{"formula": "SiO₂", "sg": "C2, no. 5", "case": "neutral interstitial Si (Siᵢ), 24-site supercell", "xc": "PBE", "maximum host-atom displacement [Å]": 1.535}
{"formula": "ordered W₀.₈₇₅Mo₀.₁₂₅", "sg": "C2/m, no. 12", "case": "neutral H interstitial (Hᵢ), 32-site supercell", "xc": "r2SCAN", "maximum host-atom displacement [Å]": 0.066}